Computed values

C substituting for Si close to the interface between SiO₂ and 4H-SiC(11̄00), d = 1.3 Å into 4H-SiC (interface 2), bonds to 3 C + 1 O by HISS (remark: one site in one model; the same calculation in HSE06 missed its lab check) -> +1/0 CTL referenced to the 4H-SiC VBM 0.07 eV
bare θ-TaN(0001), ending in Ta, ordered monolayer of the phosphonic acid C8H19O3P (R-PO(OH)2 → RPO3H* + ½ H2, R = octyl), 3.36 molecules per nm², 1 per cell by optB88-vdW on rev-vdW-DF2 geometries (remark: this kind of calculation missed its lab check; such changes were mostly too negative; noisy by about 0.05 eV; a packing that reacted further is lower, so the layer may not last) -> work-function modification Δϕ due to the coating -3.03 eV
the aqueous oxidation of the Ge-Ge bond of GeH2(GeH3)-GeH3 (a cluster model of germanium) by HO2⁻, no further explicit waters, etchant at 1 mol/L, one-step oxidation by LC-ωPBE-D3(BJ)/SMD//B3LYP-D4 (remark: this method missed its lab check; with so few waters the separated reactants lie too high, so the etchant seems too reactive) -> Gibbs free energy of the reactant complex relative to the separated reactants at 25 °C 25.1 kJ mol⁻¹, Gibbs free energy of activation from the separated reactants, 2 × Ge–O formed, Ge–Ge and O–O broken, T = 25 °C 114.8 kJ mol⁻¹, ΔG(separated reactants → product complex) at 25 °C -322.3 kJ mol⁻¹
Ni(CH₂CHCH₂)₂* on NiSi₂(111) (Si-terminated) with 7.8 Cl per nm² pre-adsorbed, slab cell with a surface area of 1.15 nm² by optB88-vdW//rev-vdW-DF2 (remark: the same calculation in rev-vdW-DF2 missed its lab check on clean surfaces; it may split as it lands; it binds differently on the clean surface) -> E_ads − E_ads(clean surface), positive if weaker 2.23 eV
wurtzite AlN, vacancy–Zr complex (V_Al–Zr_Al), charge +1, spin 3/2, about Cs symmetry, nucleus: Al with 4 N at 1.85 to 1.89 Å, 3.83 Å from the atom with the most spin, mean of 2 alike by PBEsol on HSE06 geometries (remark: the ground state is unsure) -> ²⁷Al CQ -5.71 MHz, local spin population from Voronoi analysis 0.002 electrons
fragmentation of adsorbed CH₃CCHC(CH₂)O into CH₂C(O)CHC and CH₃ adspecies on Al-terminated Ni₂Al₃(101̄1) by harmonic transition-state theory on rev-vdW-DF2 (remark: this method missed its lab check on barriers) -> log10 of the rate constant of the forward reaction in s⁻¹ at 200 °C 3.4, log10 of the rate constant of the forward reaction in s⁻¹ at 300 °C 5.2, log10 of the rate constant of the forward reaction in s⁻¹ at 400 °C 6.4, log10 of the reverse reaction rate per site in s⁻¹ at unit coverages and 300 °C -3.5
a-InGaZnO (In:Ga:Zn = 1:4:1), O atom (bonded to 1 In and 2 Ga; 3.88 Å from the defect) at interstitial H (charge -1; as a hydroxyl; nearest metals Ga at 2.5 Å, In at 2.7 Å, In at 2.8 Å, In at 3.2 Å and Ga at 3.2 Å) by DFT-r2SCAN (remark: such values missed their lab check; a learned potential made the glass; metals trap two of the electrons, and in HSE06 such forms are almost never as stable as charge +1) -> ¹⁷O NMR quadrupolar coupling parameter C_Q 4.78 MHz, η (EFG) 0.41
gaseous SeOF, name: fluorooxoselenium by binary-encounter-Bethe (BEB) theory on G0W0 levels//ωB97X-D3(BJ) (remark: not checked against measurements) -> electron energy E_max at peak ionization cross section 91 eV
(111)-oriented polar orthorhombic Hf₀.₅Zr₀.₅O₂ (space group Pca2_1) between short-circuited (0001)-oriented ruthenium electrodes, 6 cation planes thick, ordered alloy, hcp Ru strained to fit the film, abrupt single-domain model, polarization counted from cubic fluorite, with V in place of all the outermost cations and 1/2 O added for each outermost cation at its top interface, at the top electrode by r2SCAN+rVV10 (remark: this method missed its lab check; sensitive to spin; includes any change in the interface's bonding) -> change in the interfacial barrier EC − EF on ferroelectric switching (P away from minus toward the electrode) -0.58 eV, effective electrode screening length (λ_eff) -0.069 angstrom
the reaction CoH(PF3)4* → CoH(PF3)3* + PF3* on Si-terminated CoSi2(111) precovered with 16.1 Si per nm², 1.49 nm² cell by harmonic transition-state theory on r2SCAN+rVV10//rev-vdW-DF2 (remark: the same calculation in rev-vdW-DF2 missed its lab check on clean surfaces' barriers; the barrier may be too high, as the path starts above the reactants' lowest state; the saddle is mainly another motion than the bond's breaking; may be too fast, as any rise to the separated fragments isn't counted) -> log10 of the rate constant of the forward reaction in s⁻¹ at 200 °C 2.9, log10 of the rate constant of the forward reaction in s⁻¹ at 300 °C 4.4, log10 of the rate constant of the forward reaction in s⁻¹ at 400 °C 5.5, common logarithm of the reaction probability per molecule striking the surface from the gas at 300 °C -8.6
wurtzite-phase Al₀.₆₇Sc₀.₃₃N (0001) layer between two grounded Ti-terminated TiN (111) contacts, 8 cation planes, ordered zigzag-chain alloy, strained rock-salt TiN (film lattice), abrupt monodomain, Mo replacing the metal of the top electrode's first plane, P toward the top interface by r2SCAN+rVV10 (remark: not checked against measurements; the electrode is strained by up to 5.6%) -> polarisation along the film normal at mid-thickness as a proportion of its bulk value 105 %
diamond-cubic Ge, S–Bi complex (S_Ge–Bi_Ge), at the measured lattice, charge 0, spin 1/2, about Cs symmetry, nucleus: Ge with 4 Ge at 2.45 Å, 4.0 Å from the atom with the most spin, mean of 2 alike by DFT-HSE06 (remark: this charge is never the stable one; sensitive to the k-mesh; the isotropic part lacks core polarization) -> smallest-magnitude principal value of the ⁷³Ge hyperfine tensor -23.0 MHz, intermediate-magnitude principal value of the ⁷³Ge hyperfine tensor -23.8 MHz, largest-magnitude principal value of the ⁷³Ge hyperfine tensor -28.8 MHz